DFT results

When Al3N5Sr3 in P-1, no. 2 is calculated with r2SCAN, the mean Bader charge (Sr) is 1.46 e, the mean Bader charge (Al) is 2.45 e and the mean Bader charge (N) is -2.34 e. When AlCu8 in I4/mmm, no. 139 is calculated with r2SCAN, the mean Bader charge (Cu) is -0.21 e and the mean Bader charge (Al) is 1.66 e. We ran r²SCAN+rVV10 on C13H15NO4S in P21 and found that its mean Bader charge (C) is 0.35 e, its mean Bader charge (H) is 0.09 e, its mean Bader charge (O) is -1.16 e, its mean Bader charge (N) is -1.28 e and its mean Bader charge (S) is 0.04 e. We ran r2SCAN on Co4Mn2Zn3 in P-3m1, no. 164 and found that its mean Bader charge (Mn) is 0.46 e, its mean Bader charge (Co) is -0.26 e and its mean Bader charge (Zn) is 0.04 e.